Calculations on Na(Zn) in zinc-blende ZnS (charge state -1) with r2SCAN yield an average net Bader charge of 4 sulfur atoms at a distance of 2.6 Å from the defect centre of -1.02 e and an average net Bader charge of 12 zinc atoms at a distance of 3.8 Å from the defect centre of 0.94 e.